DFT results

Ag5Te4 [I4/m] was studied in r2SCAN, where its field gradient Vzz (Te) equals -22.4 ×10²¹ V/m² and its field gradient's asymmetry (Te) equals 0.90.